Computed values

Compound, Symmetry, Case, Functional, Remark, Result
CdO8Zn7, P3m1, "Ga_Cd defect, substituted fraction x = 1/4", HSE, -, calculated gap between filled and empty levels 0.000 eV
Pt3Ni, Pmmm, "(110) surface, 8.8 Å film", HSE12, -, net magnetic moment 0.6 μB per atom
HfRu3Sc2, P4/mmm, -, SCAN+rVV10, -, density of states within about 0.2 eV of the Fermi level 0.540 states/eV per atom
La2O6PtZn, R-3, -, vdW-DF3-opt1, -, mean electron effective mass 1.27 electron masses
(100)-oriented Ni5Pt4 surface, I4/mmm, 7.8 Å thick, HSE, -, calculated band gap 0.0 eV
CeIrSb, Pnma, "neutral V_Ce defect, 24-atom supercell, referenced to the pure elements", revTPSS, doubtful: it includes the strain energy of another functional's geometry, formation energy 4.2 eV
CoFeNi8, P4/m, -, GGA-PBEsol, -, formation energy 0.0 eV per atom
(311)-oriented CrIr3 surface, Pm-3m, 4.6 Å thick, PBEsol+DMFT, -, largest lasting moment of a d shell in the paramagnet 3.331 μB; largest instantaneous moment of a d shell 3.623 μB
S7SeV2W2, P1, -, PBEsol+DMFT, -, largest lasting moment of a d shell in the paramagnet 0.545 μB; largest instantaneous moment of a d shell 1.835 μB
Mg2PRu2, P4/mbm, -, r²SCAN, -, volume 16 Å³ per atom
(10-11)-oriented Ni2P2Ta surface, P-3m1, 13.8 Å thick, r²SCAN, -, calculated band gap 0.0 eV
AlNi5Se2, I4/mmm, "atomically thin sheet, number of layers: 2", rVV10, -, work function 4.9 eV
ZrTa2C, Cmmm, "(100) surface, 4.8 Å film", HSE, -, work function 4.4 eV
V2S3 (vanadium(III) sulfide), R-3c, "(10-11) surface, 9.3 Å thick", MACE-MPA-0 (machine-learned potential), -, surface energy 0.7 J/m²
Mo2SSeTe2, Cm, "atomically thin sheet, number of layers: 2", r2SCAN+D3(BJ), -, hole mass (harmonic mean over directions) 2.498 m_e
(10-11)-oriented Co7Pt6 surface, R-3m, 4.0 Å thick, PBEsol+SOC, -, calculated band gap 0.0 eV
TiS3 (titanium trisulfide), P2_1/m, "Au_Ti defect, substituted fraction x = 1/8", rVV10, -, substitution energy 5.5 eV
(110)-oriented BaHg2 surface, Imma, 8.6 Å thick, GGA-PBEsol, -, calculated band gap 0.0 eV
(100)-oriented BaInSnZn2 surface, P4/nmm, 7.0 Å thick, HISS, -, work function 3.5 eV
Fe13Co3, P4/mmm, "neutral Fe vacancy (site 4 of 4), 32-atom cell", GGA-PBEsol, -, density of states within about 0.4 eV of the Fermi level 0.889 states/eV per atom; spin polarisation near the Fermi level 7.52 %; net spin moment of the cell 69.43 μB; largest spin moment on one atom 2.534 μB
Ni2Pt3Y, P6/mmm, "neutral H_i defect, supercell of 36 atoms", HSE, -, density of states within about 0.4 eV of the Fermi level 0.601 states/eV per atom
tetragonal AlPt3, P4/mbm, "vanadium-on-aluminum substitution, substituted fraction x = 1/8", r²SCAN, -, density of states within about 0.4 eV of the Fermi level 0.522 states/eV per atom
Br2Hf15Te10, Cm, distant pair, GGA-PBEsol, -, density of states within about 0.4 eV of the Fermi level 0.503 states/eV per atom
HfS8Sn2Zr, P2/m, "neutral V_Sn defect (site 2 of 2), supercell of 24 atoms", r2SCAN+D3(BJ), -, net spin moment of the cell 0.000 μB; largest spin moment on one atom 0.000 μB
gamma-titanium aluminide, P4/mmm, "Cu_Al defect, substituted fraction x = 1/16", r2SCAN+rVV10, -, density of states within about 0.4 eV of the Fermi level 0.834 states/eV per atom
(100)-oriented Ag4AlAu surface, Cmmm, 7.8 Å thick, mBEEF, doubtful: it includes the strain energy of another functional's geometry, surface energy 0.9 J/m²
La2RuFeSi4, Amm2, -, r²SCAN, -, density of states within about 0.2 eV of the Fermi level 0.483 states/eV per atom; shear modulus (Hill average) 74.84 GPa; Young's modulus (Hill average) 184.1 GPa; Poisson's ratio (Hill average) 0.230; longitudinal speed of sound in a polycrystal 5.921 km/s; transverse speed of sound in a polycrystal 3.506 km/s
(11-20)-oriented AgAl7 surface, R-3m, 7.2 Å thick, GGA-PBEsol, -, surface energy 1.1 J/m²
MoW7, Im-3m, "neutral V_W defect (next to 2 Mo and 6 W), supercell of 32 atoms", optB88-vdW, -, density of states within about 0.4 eV of the Fermi level 0.508 states/eV per atom
FeCo3, R-3m, "(11-20) surface, 4.9 Å film", r²SCAN, -, density of states within about 0.2 eV of the Fermi level 0.732 states/eV per atom; spin polarisation near the Fermi level -56.90 %; largest spin moment on one atom 3.240 μB
LuNbO4, C2/m, -, GGA-PBEsol, -, formation energy -3.1 eV per atom
Ba6PtS5, C2/m, "neutral V_Ba defect (site 2 of 2), 36-atom supercell, referenced to the pure elements", GGA-PBEsol, -, formation energy 7.3 eV